DFT results

Calculations on Fe5Co3 (space group Cmmm) with GGA-PBE yield an average DOS within approximately ±0.2 eV of the Fermi level of 0.653 states/eV per atom, a spin polarisation near the Fermi level of -46.98 % and a largest local spin magnetic moment μ_spin of 2.614 Bohr magnetons.

Calculations on WTaAl2 (space group P3m1) with EAM (force field) yield an average volume per atom of 17.5 Å^3/atom.

With revPBE, we obtain for AgCrSSe (space group R3m) (remark: doubtful: it includes the strain energy of another functional's geometry) a formation enthalpy of -0.33 eV per atom.

Calculations on CaTi2S4 (space group C2/m) with LDA yield an average DOS within approximately ±0.2 eV of the Fermi level of 0.597 states/eV per atom.